monoclinic Ge5 Si7 [P2, #3], neutral germanium self-interstitial, simulation box of 48 atoms
functional: HSE06 hybrid DFT
calculated widest gap near the Fermi level: 0.687 eV
calculated gap between filled and empty levels: 0.000 eV

cubic BaSnO3
functional: HISS
calculated widest gap near the Fermi level: 3.597 eV
calculated gap between filled and empty levels: 3.597 eV
measured: band gap 3.1 eV (perovskite)